LiRhSn4 (I4/mcm), r2SCAN structure
functional: r2SCAN + spin-orbit coupling + Boltzmann transport with a constant mean free path
remark: the same calculation in r2SCAN missed its lab check; a component's sign depends on the scattering that is assumed; may not be converged; so anisotropic that a polycrystal's value can lie far from the mean
ordinary low-field Hall coefficient R$_{H}$ for B ∥ a at 295 K (negative for electrons): -4.54 ×10⁻¹⁰ m³/C
low-field ordinary Hall coefficient R$_{H}$ at 295 K for B ∥ c: 5.36 ×10⁻¹⁰ m³/C
directionally averaged low-field Hall coefficient R$_{0}$ at T = 295 K: -1.24 ×10⁻¹⁰ m³/C